Computed values

Crystal, Symmetry, Method, Result
Sr2ZrNbO6, P2_1/c, r2SCAN, "rms electron velocity at the Fermi level 3.47 10⁵ m/s; unscreened plasma frequency along a 2.16 eV; ωp,b 2.69 eV; ωp,c 2.38 eV"
Ni4AlSi3, R3, r2SCAN, "rms electron velocity at the Fermi level 4.33 10⁵ m/s; unscreened plasma frequency along a 3.14 eV; ωp,b 3.14 eV; ωp,c 3.08 eV"
IrAl4, C2/m, r2SCAN, "rms electron velocity at the Fermi level 5.69 10⁵ m/s; unscreened plasma frequency along a 4.54 eV; ωp,b 3.20 eV; ωp,c 4.04 eV"
Be4Si, I4/m, r2SCAN, "rms electron velocity at the Fermi level 11.58 10⁵ m/s; unscreened plasma frequency along a 10.18 eV; ωp,b 10.18 eV; ωp,c 10.78 eV"
ReSi2, I4/mmm, r2SCAN, "rms electron velocity at the Fermi level 7.24 10⁵ m/s; unscreened plasma frequency along a 5.37 eV; ωp,b 5.37 eV; ωp,c 8.19 eV"
Sc2PdGa8, P4/mmm, r2SCAN, "rms electron velocity at the Fermi level 7.37 10⁵ m/s; unscreened plasma frequency along a 6.01 eV; ωp,b 6.01 eV; ωp,c 3.81 eV"
Cu3Zn5Al3, R3m, r2SCAN, "rms electron velocity at the Fermi level 8.93 10⁵ m/s; unscreened plasma frequency along a 5.91 eV; ωp,b 5.91 eV; ωp,c 5.21 eV"
TiAl3, I4/mmm, r2SCAN, "rms electron velocity at the Fermi level 4.74 10⁵ m/s; unscreened plasma frequency along a 3.77 eV; ωp,b 3.77 eV; ωp,c 2.26 eV"
GeAs3, R-3m, r2SCAN, "rms electron velocity at the Fermi level 8.58 10⁵ m/s; unscreened plasma frequency along a 4.24 eV; ωp,b 4.24 eV; ωp,c 4.81 eV"
AgZn3, Pm-3m, r2SCAN, "rms electron velocity at the Fermi level 13.98 10⁵ m/s; unscreened plasma frequency along a 9.41 eV; ωp,b 9.41 eV; ωp,c 9.41 eV"
Ni5Si3, Amm2, r2SCAN, "rms electron velocity at the Fermi level 4.31 10⁵ m/s; unscreened plasma frequency along a 4.53 eV; ωp,b 3.82 eV; ωp,c 4.64 eV"
CaY2Au6, I4/mmm, r2SCAN, "rms electron velocity at the Fermi level 6.35 10⁵ m/s; unscreened plasma frequency along a 4.37 eV; ωp,b 4.37 eV; ωp,c 3.67 eV"
Lu3ZrN4, Cmmm, r2SCAN, "rms electron velocity at the Fermi level 9.42 10⁵ m/s; unscreened plasma frequency along a 5.11 eV; ωp,b 4.88 eV; ωp,c 5.15 eV"
RbKBi2O6, P4/mmm, r2SCAN, "rms electron velocity at the Fermi level 2.68 10⁵ m/s; unscreened plasma frequency along a 2.50 eV; ωp,b 2.50 eV; ωp,c 2.49 eV"
MgAu4Zn3, R3, r2SCAN, rms electron velocity at the Fermi level 9.81 10⁵ m/s
ZrTi2, P6/mmm, r2SCAN, "rms electron velocity at the Fermi level 2.50 10⁵ m/s; unscreened plasma frequency along a 2.61 eV; ωp,b 2.61 eV; ωp,c 2.68 eV"